Relaxed structures from a DFT study of a regular Si-O bond near the interface of SiO2 on Si0.5Ge0.5(001) strained to Si

They can include metastable forms and reference structures, such as a clean host or a free molecule. Learned potentials proposed many of the starting structures, and made any amorphous part.

A reaction's end (FGe44H7O69Si89), relaxed in HSE06:
210
Lattice="10.8886 0 0 0 10.8886 0 0.5626 0.159 30.5215" pbc="T T T"
O 2.874 8.153 0.148
O 8.376 2.671 0.269
Si 4.414 4.155 0.637
Si 1.704 7.079 0.6
Si 3.943 9.313 0.637
Si 1.33 1.224 0.707
Si 7.286 1.541 0.773
Si 7.518 7.35 0.775
Si 9.156 9.108 0.754
Si 9.449 3.777 0.856
Si 2.815 5.397 1.878
Si 8.319 5.495 2.009
Ge 0.148 8.229 1.974
Ge 5.631 8.225 1.951
Si 2.81 10.864 2.013
Ge 5.723 2.797 2.058
Si 8.284 10.819 2.123
Ge 0.111 2.616 2.178
Ge 4.211 6.767 3.318
Ge 4.214 1.386 3.361
Si 1.541 4.078 3.392
Ge 9.716 6.793 3.437
Si 1.494 9.549 3.443
Si 7.024 4.163 3.478
Si 6.884 9.554 3.489
Ge 9.62 1.263 3.57
Si 2.889 2.766 4.792
Ge 0.177 5.392 4.849
Ge 5.56 5.435 4.839
Si 2.879 8.176 4.752
Si 8.309 8.195 4.798
Si 8.321 2.77 4.858
Ge 0.146 10.806 4.938
Ge 5.531 10.9 4.87
Ge 1.549 1.386 6.229
Ge 6.958 1.403 6.245
Si 4.195 4.084 6.238
Ge 1.569 6.815 6.217
Ge 6.976 6.829 6.228
Si 4.153 9.516 6.222
Si 9.663 4.072 6.258
Si 9.609 9.485 6.28
Si 2.873 5.423 7.638
Si 8.303 5.412 7.621
Ge 0.148 8.167 7.646
Ge 5.575 8.22 7.634
Si 2.839 10.857 7.631
Si 8.284 10.875 7.635
Ge 0.156 2.748 7.665
Ge 5.582 2.777 7.663
Ge 4.174 1.363 9.024
Si 1.55 4.088 9.046
Ge 9.645 6.769 9.041
Si 1.51 9.531 9.048
Si 6.944 9.567 9.044
Ge 9.625 1.355 9.059
Si 6.984 4.104 9.059
Ge 4.198 6.815 9.056
Si 2.872 2.753 10.447
Si 8.294 8.197 10.381
Si 8.303 2.763 10.469
Ge 5.6 5.431 10.466
Ge 11.047 5.389 10.453
Si 2.852 8.213 10.454
Ge 11.012 10.847 10.466
Ge 5.547 10.895 10.454
Ge 1.539 1.358 11.848
Ge 6.989 6.86 11.846
Si 9.592 9.489 11.818
Ge 6.909 1.413 11.873
Si 4.204 4.092 11.853
Si 9.678 4.066 11.869
Ge 1.534 6.797 11.859
Si 4.164 9.57 11.863
Si 8.371 5.477 13.204
Ge 10.951 8.136 13.228
Ge 5.57 8.253 13.235
Si 8.216 10.81 13.17
Ge 11.055 2.715 13.282
Ge 5.533 2.805 13.346
Si 2.912 5.434 13.26
Si 2.824 10.867 13.305
Ge 9.579 1.233 14.536
Si 1.589 4.087 14.639
Si 7.025 4.229 14.596
Si 1.433 9.455 14.607
Ge 4.233 6.876 14.678
Si 6.923 9.56 14.69
Ge 4.118 1.382 14.766
Ge 9.618 6.798 14.766
Si 8.338 2.784 15.834
Si 10.893 10.714 15.936
Ge 11.132 5.408 16.071
Ge 5.88 5.716 16.059
Si 2.75 8.173 16.059
Si 8.249 8.25 16.123
Ge 5.557 10.903 16.126
Si 3.009 2.972 16.184
O 1.046 0.883 16.618
Si 7.144 1.403 17.241
Si 10.039 3.635 17.18
Si 4.334 4.53 17.252
Si 3.985 9.615 17.391
Si 1.871 6.474 17.458
Si 9.71 9.401 17.49
O 8.383 0.417 17.738
Si 0.768 2.048 17.706
O 2.26 2.698 17.671
O 3.21 5.605 17.691
Ge 6.952 7.147 17.8
O 10.758 8.212 17.986
H 3.102 10.575 18.109
H 9.557 4.018 18.516
O 6.694 2.091 18.647
H 8.407 0.348 18.7
O 5.008 4.062 18.651
Si 5.351 8.539 18.907
O 1.357 6.563 19.015
F 9.186 9.59 19.045
O 11.19 1.305 19.064
Si 6.279 3.451 19.404
Si 10.876 7.337 19.36
O 7.54 4.466 19.492
O 9.637 6.298 19.515
Si 8.047 6.005 19.691
O 5.96 9.825 19.755
O 4.749 7.525 20.054
Si 10.908 1.25 20.644
O 11.084 8.184 20.713
O 5.801 3.098 20.885
O 9.308 1.137 20.977
O 0.698 10.775 21.202
O 4.662 0.763 21.305
O 0.62 2.595 21.265
O 7.777 6.346 21.266
Si 5.647 10.379 21.25
O 3.223 2.909 21.55
Si 4.569 7.65 21.661
Si 4.696 2.317 21.754
Si 10.944 9.395 21.763
O 7.049 10.852 21.874
O 1.59 4.935 21.974
O 3.056 7.227 22.024
Si 8.613 0.187 22.112
Si 1.767 3.317 22.13
O 4.924 9.181 22.071
O 9.372 9.651 22.069
O 5.55 6.675 22.483
Si 7.043 6.113 22.694
Si 2.357 6.041 22.867
O 6.999 4.549 23.133
O 0.798 9.059 23.146
O 5.218 2.514 23.274
O 8.799 0.87 23.554
O 1.534 2.794 23.635
O 3.51 5.214 23.639
O 7.739 6.951 23.891
O 1.381 6.671 23.984
Si 6.232 3.48 24.088
H 1.992 3.211 24.369
Si 0.691 8.067 24.409
O 10.052 7.765 24.761
O 7.261 2.534 24.888
Si 8.139 1.182 24.988
O 5.378 4.319 25.178
Si 3.966 5.09 25.172
Si 8.622 7.225 25.218
O 7.223 10.801 25.444
O 1.4 8.726 25.682
O 2.786 4.2 25.844
O 4.107 6.552 25.823
O 9.362 1.45 26.006
O 8.781 5.827 26.031
O 7.984 8.368 26.181
O 5.465 8.828 26.222
Si 6.908 9.553 26.435
H 2.868 10.645 26.404
O 0.796 2.684 26.683
Si 4.564 7.659 26.91
Si 2.161 9.461 26.902
Si 10.186 2.235 27.143
Si 2.069 3.562 27.141
O 9.39 3.612 27.488
Si 9.006 5.192 27.502
O 3.244 8.388 27.501
O 3.157 2.622 27.869
O 5.324 4.165 27.932
O 6.929 10.175 27.937
O 5.417 6.846 28.034
O 1.084 9.932 28.019
O 1.652 4.771 28.113
O 10.217 6.028 28.212
O 5.418 1.466 28.273
O 7.629 5.373 28.323
O 10.366 1.174 28.36
Si 4.609 2.836 28.538
Si 6.048 5.464 28.602
Si 6.182 0.237 29.012
Si 0.609 5.53 29.077
Si 11.044 10.756 29.055
O 9.941 9.752 29.701
O 1.43 6.717 29.801
O 5.116 10.224 29.835
H 7.783 7.27 29.868
O 7.266 0.914 29.99
O 4.456 3.15 30.119
O 10.926 4.475 30.144
O 5.786 5.394 30.206
O 1.008 0.333 30.339
H 2.501 2.3 30.271
